Computed values

[G0W0@ωB97X-D3(BJ)//ωB97X-D3(BJ)] gaseous Al(OH)(Me-amd)2, name: bis(N,N'-dimethylacetamidinato)(hydroxo)aluminium (remark: not checked against measurements): electron binding energy of occupied level 14, numbered downward from the highest with degenerate levels taken together = 15.6 eV, electron binding energy of occupied level 15, numbered downward from the highest with degenerate levels taken together = 16.2 eV, electron binding energy of occupied level 16, numbered downward from the highest with degenerate levels taken together = 16.4 eV, electron binding energy of occupied level 17, numbered downward from the highest with degenerate levels taken together = 17.1 eV, electron binding energy of occupied level 18, numbered downward from the highest with degenerate levels taken together = 17.5 eV, electron binding energy of occupied level 19, numbered downward from the highest with degenerate levels taken together = 21.0 eV